{"compound": "Sc₂GaAl₂", "space_group": "Amm2", "method": "r2SCAN meta-GGA", "imaginary part of the interband dielectric function at 0.5 eV": 38, "imaginary part of the interband dielectric function at 0.75 eV": 32, "imaginary part of the interband dielectric function at 1 eV": 25, "imaginary part of the interband dielectric function at 1.25 eV": 27, "imaginary part of the interband dielectric function at 1.5 eV": 25, "imaginary part of the interband dielectric function at 2 eV": 21}
{"compound": "YScRh2", "space_group": "P4/mmm", "method": "r2SCAN meta-GGA", "imaginary part of the interband dielectric function at 0.5 eV": 83, "imaginary part of the interband dielectric function at 0.75 eV": 46, "imaginary part of the interband dielectric function at 1 eV": 35, "imaginary part of the interband dielectric function at 1.25 eV": 21, "imaginary part of the interband dielectric function at 1.5 eV": 15, "imaginary part of the interband dielectric function at 2 eV": 9.8}
{"compound": "Al₈Si", "space_group": "I4/mmm", "method": "r2SCAN meta-GGA", "imaginary part of the interband dielectric function at 0.5 eV": 178, "imaginary part of the interband dielectric function at 0.75 eV": 87, "imaginary part of the interband dielectric function at 1 eV": 52, "imaginary part of the interband dielectric function at 1.25 eV": 32, "imaginary part of the interband dielectric function at 1.5 eV": 28, "imaginary part of the interband dielectric function at 2 eV": 34}
{"compound": "Sc₆GeSb₂Te₃", "space_group": "C2/m", "method": "r2SCAN meta-GGA", "imaginary part of the interband dielectric function at 3 eV": 11, "imaginary part of the interband dielectric function at 5 eV": 7.6}
{"compound": "CaMgZn11", "space_group": "C2/m", "method": "r2SCAN meta-GGA", "imaginary part of the interband dielectric function at 0.5 eV": 115, "imaginary part of the interband dielectric function at 0.75 eV": 78, "imaginary part of the interband dielectric function at 1 eV": 60, "imaginary part of the interband dielectric function at 1.25 eV": 41, "imaginary part of the interband dielectric function at 1.5 eV": 43, "imaginary part of the interband dielectric function at 2 eV": 30}
{"compound": "Ca2AgZn4Ge3", "space_group": "P-4m2", "method": "r2SCAN meta-GGA", "imaginary part of the interband dielectric function at 0.5 eV": 20, "imaginary part of the interband dielectric function at 0.75 eV": 13, "imaginary part of the interband dielectric function at 1 eV": 17, "imaginary part of the interband dielectric function at 1.25 eV": 14, "imaginary part of the interband dielectric function at 1.5 eV": 19, "imaginary part of the interband dielectric function at 2 eV": 17}
{"compound": "Cu₇Ag", "space_group": "P4/mmm", "method": "r2SCAN meta-GGA", "imaginary part of the interband dielectric function at 0.5 eV": 14, "imaginary part of the interband dielectric function at 0.75 eV": 3.9, "imaginary part of the interband dielectric function at 1 eV": 1.6, "imaginary part of the interband dielectric function at 1.25 eV": 0.76, "imaginary part of the interband dielectric function at 1.5 eV": 0.46, "imaginary part of the interband dielectric function at 2 eV": 7.0}
{"compound": "BiSb₄S₈", "space_group": "F-43m", "method": "r2SCAN+rVV10", "imaginary part of the interband dielectric function at 3 eV": 6.9, "imaginary part of the interband dielectric function at 5 eV": 13}
{"compound": "Sr₃Pt₄In₂", "space_group": "C2/m", "method": "r2SCAN meta-GGA", "imaginary part of the interband dielectric function at 0.5 eV": 80, "imaginary part of the interband dielectric function at 0.75 eV": 47, "imaginary part of the interband dielectric function at 1 eV": 30, "imaginary part of the interband dielectric function at 1.25 eV": 16, "imaginary part of the interband dielectric function at 1.5 eV": 12, "imaginary part of the interband dielectric function at 2 eV": 8.8}
{"compound": "La3PdPt3", "space_group": "Imm2", "method": "r2SCAN meta-GGA", "imaginary part of the interband dielectric function at 0.5 eV": 48, "imaginary part of the interband dielectric function at 0.75 eV": 29, "imaginary part of the interband dielectric function at 1 eV": 20, "imaginary part of the interband dielectric function at 1.25 eV": 14, "imaginary part of the interband dielectric function at 1.5 eV": 13, "imaginary part of the interband dielectric function at 2 eV": 15}
{"compound": "Zr₄PdPt", "space_group": "P4/mcc", "method": "r2SCAN meta-GGA", "imaginary part of the interband dielectric function at 3 eV": 14, "imaginary part of the interband dielectric function at 5 eV": 9.5}
{"compound": "BaNiIrP₂", "space_group": "I-4m2", "method": "r2SCAN meta-GGA", "imaginary part of the interband dielectric function at 0.5 eV": 40, "imaginary part of the interband dielectric function at 0.75 eV": 29, "imaginary part of the interband dielectric function at 1 eV": 19, "imaginary part of the interband dielectric function at 1.25 eV": 12, "imaginary part of the interband dielectric function at 1.5 eV": 10, "imaginary part of the interband dielectric function at 2 eV": 5.8}
{"compound": "Y3NiCu3", "space_group": "C2/m", "method": "r2SCAN meta-GGA", "imaginary part of the interband dielectric function at 0.5 eV": 82, "imaginary part of the interband dielectric function at 0.75 eV": 49, "imaginary part of the interband dielectric function at 1 eV": 37, "imaginary part of the interband dielectric function at 1.25 eV": 27, "imaginary part of the interband dielectric function at 1.5 eV": 25, "imaginary part of the interband dielectric function at 2 eV": 15}
{"compound": "Ti₂FeAl", "space_group": "P4/mmm", "method": "r2SCAN meta-GGA", "imaginary part of the interband dielectric function at 3 eV": 18, "imaginary part of the interband dielectric function at 5 eV": 7.0}
{"compound": "Ba3Mg2In", "space_group": "Cmmm", "method": "r2SCAN meta-GGA", "imaginary part of the interband dielectric function at 3 eV": 6.6, "imaginary part of the interband dielectric function at 5 eV": 2.3}
{"compound": "Hf₂Zn₃Ga", "space_group": "Pmm2", "method": "r2SCAN meta-GGA", "imaginary part of the interband dielectric function at 3 eV": 12, "imaginary part of the interband dielectric function at 5 eV": 13}
{"compound": "Hf₂ZrNi", "space_group": "P4/mmm", "method": "r2SCAN meta-GGA", "imaginary part of the interband dielectric function at 3 eV": 13, "imaginary part of the interband dielectric function at 5 eV": 9.1}
{"compound": "Y₂PdN₂", "space_group": "I4/mmm", "method": "r2SCAN meta-GGA", "imaginary part of the interband dielectric function at 0.5 eV": 5.9, "imaginary part of the interband dielectric function at 0.75 eV": 7.4, "imaginary part of the interband dielectric function at 1 eV": 8.4, "imaginary part of the interband dielectric function at 1.25 eV": 14, "imaginary part of the interband dielectric function at 1.5 eV": 30, "imaginary part of the interband dielectric function at 2 eV": 8.8}
{"compound": "Ca₂YSnN", "space_group": "P4/mmm", "method": "r2SCAN meta-GGA", "imaginary part of the interband dielectric function at 3 eV": 11, "imaginary part of the interband dielectric function at 5 eV": 8.1}
{"compound": "EuCuAs", "space_group": "P6₃/mmc", "method": "r2SCAN meta-GGA", "imaginary part of the interband dielectric function at 3 eV": 11, "imaginary part of the interband dielectric function at 5 eV": 7.2}
{"compound": "ZrBeGe", "space_group": "P63/mmc", "method": "r2SCAN meta-GGA", "imaginary part of the interband dielectric function at 3 eV": 14, "imaginary part of the interband dielectric function at 5 eV": 11}
{"compound": "ordered Ba₀.₂Ca₀.₈Au", "space_group": "P4/mmm", "method": "r2SCAN meta-GGA", "imaginary part of the interband dielectric function at 0.5 eV": 52, "imaginary part of the interband dielectric function at 0.75 eV": 24, "imaginary part of the interband dielectric function at 1 eV": 12, "imaginary part of the interband dielectric function at 1.25 eV": 7.4, "imaginary part of the interband dielectric function at 1.5 eV": 4.8, "imaginary part of the interband dielectric function at 2 eV": 3.7}
{"compound": "LaPdZnSi₂", "space_group": "I-4m2", "method": "r2SCAN meta-GGA", "imaginary part of the interband dielectric function at 0.5 eV": 0.86, "imaginary part of the interband dielectric function at 0.75 eV": 21, "imaginary part of the interband dielectric function at 1 eV": 31, "imaginary part of the interband dielectric function at 1.25 eV": 24, "imaginary part of the interband dielectric function at 1.5 eV": 21, "imaginary part of the interband dielectric function at 2 eV": 16}
{"compound": "NbNi₄Ru", "space_group": "F-43m", "method": "r2SCAN meta-GGA", "imaginary part of the interband dielectric function at 3 eV": 25, "imaginary part of the interband dielectric function at 5 eV": 7.7}
{"compound": "Rh₅Zn₄Si", "space_group": "P4/mmm", "method": "r2SCAN meta-GGA", "imaginary part of the interband dielectric function at 0.5 eV": 68, "imaginary part of the interband dielectric function at 0.75 eV": 39, "imaginary part of the interband dielectric function at 1 eV": 22, "imaginary part of the interband dielectric function at 1.25 eV": 16, "imaginary part of the interband dielectric function at 1.5 eV": 16, "imaginary part of the interband dielectric function at 2 eV": 15}
{"compound": "MgFeIr₄Ga₂", "space_group": "P4/mmm", "method": "r2SCAN meta-GGA", "imaginary part of the interband dielectric function at 0.5 eV": 8.9, "imaginary part of the interband dielectric function at 0.75 eV": 16, "imaginary part of the interband dielectric function at 1 eV": 21, "imaginary part of the interband dielectric function at 1.25 eV": 22, "imaginary part of the interband dielectric function at 1.5 eV": 23, "imaginary part of the interband dielectric function at 2 eV": 21}
{"compound": "YAuAl₄Ge₂", "space_group": "R-3m", "method": "r2SCAN meta-GGA", "imaginary part of the interband dielectric function at 0.5 eV": 18, "imaginary part of the interband dielectric function at 0.75 eV": 15, "imaginary part of the interband dielectric function at 1 eV": 8.6, "imaginary part of the interband dielectric function at 1.25 eV": 10, "imaginary part of the interband dielectric function at 1.5 eV": 14, "imaginary part of the interband dielectric function at 2 eV": 16}
{"compound": "Mg₄Ir₇Sb₆", "space_group": "Im-3m", "method": "r2SCAN meta-GGA", "imaginary part of the interband dielectric function at 3 eV": 17, "imaginary part of the interband dielectric function at 5 eV": 9.9}
{"compound": "BaMg₄Sn₃", "space_group": "P4/mmm", "method": "r2SCAN meta-GGA", "imaginary part of the interband dielectric function at 0.5 eV": 3.7, "imaginary part of the interband dielectric function at 0.75 eV": 2.0, "imaginary part of the interband dielectric function at 1 eV": 3.8, "imaginary part of the interband dielectric function at 1.25 eV": 9.5, "imaginary part of the interband dielectric function at 1.5 eV": 13, "imaginary part of the interband dielectric function at 2 eV": 21}
{"compound": "La₂Sc₄Ge₃O₂", "space_group": "I4/mmm", "method": "r2SCAN meta-GGA", "imaginary part of the interband dielectric function at 0.5 eV": 25, "imaginary part of the interband dielectric function at 0.75 eV": 18, "imaginary part of the interband dielectric function at 1 eV": 14, "imaginary part of the interband dielectric function at 1.25 eV": 14, "imaginary part of the interband dielectric function at 1.5 eV": 13, "imaginary part of the interband dielectric function at 2 eV": 12}
{"compound": "Sc₆As₂Se₃S", "space_group": "C2/m", "method": "r2SCAN meta-GGA", "imaginary part of the interband dielectric function at 0.5 eV": 29, "imaginary part of the interband dielectric function at 0.75 eV": 10, "imaginary part of the interband dielectric function at 1 eV": 14, "imaginary part of the interband dielectric function at 1.25 eV": 7.6, "imaginary part of the interband dielectric function at 1.5 eV": 4.8, "imaginary part of the interband dielectric function at 2 eV": 4.0}
{"compound": "Sc6Sb5As", "space_group": "C2/m", "method": "r2SCAN meta-GGA", "imaginary part of the interband dielectric function at 3 eV": 14, "imaginary part of the interband dielectric function at 5 eV": 7.3}